DFT results

Compound  Method  Calculated bandgap of WSeS [eV]  Calculated bandgap of BiTeBr [eV]
BiTeBr/WSeS vdW heterojunction  HSE06 with a spin-orbit shift  1.904  1.226